Computed values

[r2SCAN+rVV10] (010) orthorhombic B31InN32 surface (space group Imm2, no. 44): surface energy = 0.08 J/m2
[r2SCAN meta-GGA] (120) monoclinic Cu8Ga7O16Sc surface (space group C2/m, no. 12): surface energy = 0.83 J/m2